DFT results

According to PET-OMAD-S (machine-learned potential), LaSc3N4 (space group Pm-3m) (Imma order with 50% unlike pairs) has an energy relative to the Cmmm order of 135.1 meV/atom.